{"formula": "AlMe2Cl adsorbed on bare amorphous Al2O3", "case": "coverage 0.90 per nm², reacted: split into AlC2H6 (on Al and O) and Cl (on Al), 1 Al-Cl bond opened", "xc": "ωB97M-V//r2SCAN+rVV10", "remark": "not checked against measurements; one small patch, and a learned potential made the glass; counts from the monomer, though the vapour can be largely dimers; other products may be lower", "reactive chemisorption energy, gas-phase reference (negative = exothermic) [eV]": -3.24}
{"formula": "OH on Si-CH₃-terminated α-cristobalite SiO₂(101) (4.9 Si-CH₃ per nm²)", "case": "coverage 0.61 per nm², reacted: its O on 1 Si, CH3 came loose from the slab, and in the surface 1 Si-C bond opened", "xc": "r2SCAN+rVV10", "remark": "not checked against measurements; other products may be lower", "reactive chemisorption energy, gas-phase reference (negative = exothermic) [eV]": -2.10}